{"compound": "L21 AlCo2Hf", "method": "DFT-r2SCAN", "E_form [eV atom⁻¹]": -0.6}
{"compound": "Sc3TaRu4", "space_group": "I4/mmm", "system": "(001) surface", "method": "DFT-r2SCAN", "surface energy per unit area [J/m²]": 2.6}
{"compound": "B2CrGaO6", "space_group": "R-3, rhombohedral", "method": "DFT-r2SCAN", "volume per atom [Å^3/atom]": 9}
{"compound": "CaNiO6Si2", "space_group": "C2/c, monoclinic", "method": "r2SCAN+U+rVV10", "G [GPa]": 72, "Young's modulus (Y) [GPa]": 183}
{"compound": "rock-salt magnesium monoxide", "system": "gap: G0W0, wavelength: 589, thickness: 500", "method": "r2SCAN with independent particles and G0W0's gap, at long wavelengths", "zero-frequency IPA refractive index n(0)": 1.63, "static birefringence Δn (IPA)": 0.000, "experiment": "refractive index 1.7366 (at 589 nm, isotropic)"}
{"compound": "AgMgInSe3", "space_group": "C2221", "system": "(021) surface", "method": "r2SCAN+rVV10", "surface energy per unit area [J/m²]": 0.6}
{"compound": "Ge3Hf5", "space_group": "P63/mcm, hexagonal", "method": "DFT-r2SCAN", "G [GPa]": 82, "Young's modulus (Y) [GPa]": 206}
{"compound": "Bi2RuZr6 (10-10) surface", "space_group": "P-62m, hexagonal", "method": "DFT-r2SCAN", "work function [eV]": 3.7}
{"compound": "BeN4Si2Zn", "space_group": "I-4, tetragonal", "method": "DFT-HSE06", "HSE06 minimum same-k energy spacing from the lowest conduction band to the next near the conduction band minimum (up to 5 eV) [eV]": 1.20}
{"compound": "scandium orthovanadate (ScVO4)", "space_group": "P2/c, monoclinic", "method": "r2SCAN+U", "E_form [eV atom⁻¹]": -3.0}
{"compound": "Cu2O4Zn", "space_group": "I41/amd, tetragonal", "method": "the study of doping limits (r2SCAN, against HSE06's band edges)", "upper limit of the Fermi level under n-type doping, measured down from the CBM [eV]": -0.31, "p-type doping limit above the VBM [eV]": 0.38}
{"compound": "melilite-type Be2GeNd2O7 (211) surface", "method": "DFT-r2SCAN", "surface energy per unit area [J/m²]": 1.5}
{"compound": "CsGeIO6", "space_group": "P312, trigonal", "method": "DFT-HSE06", "magnetic moment per atom [μB/atom]": 0.0}
{"compound": "Ba3Fe2O6", "space_group": "I4/mmm", "method": "DFT-r2SCAN", "remark": "with most of the surface rearranged", "crystal elongation from the Wulff construction": 1, "flatness of the crystal's equilibrium form": 1.571, "average surface energy of the equilibrium crystal shape [J/m²]": 0.62, "energy of formation for a particle 5 nanometres in size [eV atom⁻¹]": -2.350, "degree of sphericity of the equilibrium crystal habit": 0.87}
{"compound": "α-SnSe", "space_group": "Pnma", "method": "rev-vdW-DF2", "E_form [eV atom⁻¹]": -0.5, "experiment": "formation enthalpy -88.7 kJ/mol, or -0.46 eV/atom (298.15 K)"}
{"compound": "CdNa2O4Si", "space_group": "Pc, monoclinic", "method": "DFT-HSE06", "calculated min. direct gap [eV]": 4.27, "calculated band gap including spin-orbit coupling [eV]": 4.18}